compound & symmetry & theory & tuned short-range exact-exchange mixing parameter [%] & second central moment of the Wannier function used in the tuning procedure [Å²] \\
\hline
monoclinic As2Se3 & P21/c & an optimally tuned hybrid (PBE-based) & 25.2 & 2.94 \\
trirutile MgTa$_2$O$_6$ & - & an optimally tuned hybrid (PBE-based) & 25.8 & 1.07 \\
Ba$_2$Cu$_2$O$_3$ & C2/m & an optimally tuned hybrid (PBE-based) & 27.9 & 1.69 \\
Cu$_2$ZnSnS$_4$ & I$\bar{4}$ & an optimally tuned hybrid (PBE-based) & 24.0 & 3.74 \\
cubic BaSnO$_3$ & Pm$\bar{3}$m & an optimally tuned hybrid (PBE-based) & 24.8 & 1.01 \\
ordered AgIn$_{0.5}$Al$_{0.5}$Se$_2$ & I$\bar{4}$ & an optimally tuned hybrid (PBE-based) & 33.5 & 2.41 \\
ZnAl$_2$O$_4$ spinel & Fd$\bar{3}$m & an optimally tuned hybrid (PBE-based) & 33.9 & 0.84 \\
Ba$_3$OSe$_2$ & C2/c & an optimally tuned hybrid (PBE-based) & 39.9 & 2.85 \\
Ag$_3$Ge$_5$P$_6$ & I$\bar{4}$3m & an optimally tuned hybrid (PBE-based) & 16.8 & 3.59 \\
LiBiS2 & R-3m & an optimally tuned hybrid (PBE-based) & 21.0 & 3.26 \\
PbY$_4$Ti$_3$O$_{14}$ & R$\bar{3}$m & an optimally tuned hybrid (PBE-based) & 22.0 & 1.24 \\